Computed values

a-HfO2 (6.7 OH/nm²), surface Hf atom (bonded to 6 O, and to O of the adsorbate; 3.2 Å below the adsorbate-free surface's top heavy atom; one of 3 alike) beside intact adsorbed Hf(OMe)4, coverage = 0.84/nm2 by r²SCAN on r²SCAN+rVV10 geometries (remark: one small patch, and a learned potential made the glass) => net Bader charge of the hafnium atom in the ground state 2.63 e, Q_Bader of Hf (final state, incl. core-hole charge) 2.77 e, difference between the highest and lowest initial-state Hf 4f7/2 shifts of like atoms 0.44 eV